compound	space group	system	method	remark	theoretical band gap [eV]	measured
Ni2RhAl4	R-3m	in the Ir2RhAl4 lattice	HSE06	-	0.0	-
CsCuBr2I	I4/mmm	on the lattice of CsAgBr2I	B1WC	-	0.9	-
KUCuS3	Cmcm	-	HSE06	doubtful	2.2	-
RhNiPd4	Amm2	-	BLYP	-	0.0	-
Hf2CoAl3	P63/mmc	-	HSE06	-	0.0	-
Zn4ScGaO7	P63/mmc	-	RS-DDH	-	3.7	-
Hg3S2Se	P-4m2	P-4m2 order with 44% unlike pairs	SG4	-	0.0	-
ScAlCl6	-	2D form, +3% equibiaxial in-plane strain	HSE06	-	5.3	-
C5H11NO5	Cc	at 4 GPa	r2SCAN+D3(BJ)	-	5.3	-
dichromium tritelluride	R-3	-	HSE06	-	0.0	-
Ba2TiSnS6	P4mm	-	PBEsol	-	0.0	-
Sr2AgCd	P21/m	-	PBEsol	-	0.0	-
Rb2ScSbTe4	P2/m	-	r2SCAN	-	1.4	-
BaSr2Co3O6	C2	-	HSE06	-	2.3	-
MgCdSnPbS4	I-4	-	CAM-B3LYP	-	4.0	-
FeCo8	I4/mmm	under uniaxial strain of +1% in the [110] direction	PBEsol	-	0.0	-
WMo2S2Se2Te2	P3m1	(0001) biaxial strain, ε∥ = -3%, ε⊥ = 0	PBE0	-	0.7	-
Zn2Pd6B	Fm-3m	in the Mg2Pd6B lattice	HSE06	-	0.0	-
h-BN	P63/mmc	-3.6% uniaxial strain along [1-100]	HSE06@PBE	-	4.9	unstrained BN (hexagonal, P63/mmc): band gap = 6.4 eV (approximate)
aluminium(II) oxide	Imm2	(010) biaxial strain, ε∥ = -3%, ε⊥ = 0	HSE06	-	2.9	-
Y2SnC	P63/mmc	-3.6% strain along the [11-20] axis, no transverse cell relaxation	PBEsol	-	0.0	-
NbTa4Mo	C2/m	-	LDA	-	0.0	-
Ta2Ni2Zn3	C2/m	-	r2SCAN	-	0.0	-
Pd2CuIn	P4/mmm	-	WC	-	0.0	-
In7N3Sb2As2	P1	at 1 GPa	HSE06	-	0.0	-
Rh2CoGe	I4/mmm	-	PBEsol	-	0.0	-
BiAlB2O6	C2	applied [100]–[010] shear of +2.25%	PBEsol	-	4.1	-
CaSn2S3	I4/mmm	-	LDA	-	0.3	-
Fr2NaLiS2	P-4m2	-	HSE06	-	3.1	-
GeC	P3m1	on the lattice of SiC	DSH	-	3.0	-
Gd2BiO2	I4/mmm	+2% isotropic strain within the (001) plane	HSE12s	-	0.0	-
SrTlO3	Pm-3m	-	HSE06	-	0.0	-